Simulation summary

amorphous InGaZnO4 generated with a cooling rate of 3 K/ps, Ga atom (with a share of the trapped electrons; neighbours O at 1.84, 1.86 and 1.92 Å; nearest metal In at 2.63 Å; 1.71 Å from the defect) at an O vacancy holding one H (charge -1; as H on metal; the missing O was bonded to 2 In, 1 Ga and 1 Zn; nearest metals Zn at 1.7 Å, Ga at 1.7 Å, In at 2.0 Å, In at 2.3 Å and Zn at 3.2 Å)
functional: r²SCAN ΔSCF
remark: not checked against measurements; a learned potential made the glass; it may ionize in a larger cell; metals trap two of the electrons, and in HSE06 such forms are almost never as stable as charge +1; without the cell's charged background, about 0.2 eV higher per unit of positive charge
core-level Ga 2p binding-energy shift (relative to its element's mean in the defect-free film): -0.51 eV

a-InGaZnO (In:Ga:Zn = 1:1:2), Ga atom (with a share of the trapped electrons; neighbours O at 1.87, 1.90 and 1.93 Å; nearest metal Zn at 2.53 Å; 1.55 Å from the defect) at an O vacancy (charge 0; the missing O was bonded to 1 Ga and 2 Zn; nearest metals Ga at 1.5 Å, Zn at 1.6 Å, Zn at 1.7 Å, Zn at 3.2 Å and Ga at 3.3 Å)
functional: r²SCAN ΔSCF
remark: not checked against measurements; a learned potential made the glass
core-level Ga 2p binding-energy shift (relative to its element's mean in the defect-free film): -0.41 eV

amorphous In-Ga oxide (In:Ga = 3:1), Ga atom (with a share of the trapped electrons; neighbours O at 1.88, 1.92 and 1.96 Å; nearest metal In at 2.78 Å; 1.61 Å from the defect) at an O vacancy (charge 0; the missing O was bonded to 2 In and 1 Ga; nearest metals Ga at 1.6 Å, In at 2.0 Å, In at 2.6 Å, In at 2.9 Å and In at 3.7 Å)
functional: LAK ΔSCF on r²SCAN geometries
remark: not checked against measurements; a learned potential made the glass
core-level Ga 2p binding-energy shift (relative to its element's mean in the defect-free film): -0.54 eV

am-Ga2O3, Ga atom (neighbours O at 1.88, 1.91, 1.94, 1.95 and 2.06 Å; nearest metal Ga at 2.71 Å), quenched sample no. 4, free of defects
functional: r²SCAN ΔSCF
remark: not checked against measurements; a learned potential made the glass
core-level Ga 2p binding-energy shift (relative to its element's mean in the defect-free film): 0.12 eV

wurtzite GaN in P63mc, Zr on Ga's site, charge +1, atom: Ga with 4 N at 1.93 to 1.97 Å, 3.3 Å from the defect
functional: PBEsol ΔSCF on r²SCAN geometries
remark: such values missed their lab check, which had only other elements
core-level Ga 2p binding-energy shift (relative to the perfect crystal): 0.44 eV

amorphous Ga-Zn oxide (Ga:Zn = 1:2), Ga atom (with a share of the trapped electrons; neighbours O at 1.86, 1.89 and 1.97 Å; nearest metal Zn at 2.35 Å; 3.22 Å from the defect) at an O vacancy holding one H (charge -1; as H on metal; the missing O was bonded to 2 Ga and 1 Zn; nearest metals Zn at 1.6 Å, Ga at 1.8 Å, Zn at 3.0 Å, Ga at 3.2 Å and Zn at 3.3 Å)
functional: r²SCAN ΔSCF
remark: not checked against measurements; a learned potential made the glass; metals trap two of the electrons, and in HSE06 such forms are almost never as stable as charge +1; without the cell's charged background, about 0.2 eV higher per unit of positive charge
core-level Ga 2p binding-energy shift (relative to its element's mean in the defect-free film): -0.51 eV

amorphous In-Ga-Zn oxide (In:Ga:Zn = 1:3:2), Ga atom (neighbours O at 1.84, 1.84 and 1.90 Å; H at 1.58 Å; nearest metal In at 3.00 Å; 1.58 Å from the defect) at an O vacancy holding one H (charge -1; as H on metal; the missing O was bonded to 2 In and 1 Ga; nearest metals In at 1.4 Å, In at 1.8 Å, Ga at 2.3 Å, Zn at 3.4 Å and Zn at 3.4 Å)
functional: LAK ΔSCF on r²SCAN geometries
remark: not checked against measurements; a learned potential made the glass; metals trap two of the electrons, and in HSE06 such forms are almost never as stable as charge +1; without the cell's charged background, about 0.2 eV higher per unit of positive charge
core-level Ga 2p binding-energy shift (relative to its element's mean in the defect-free film): -0.38 eV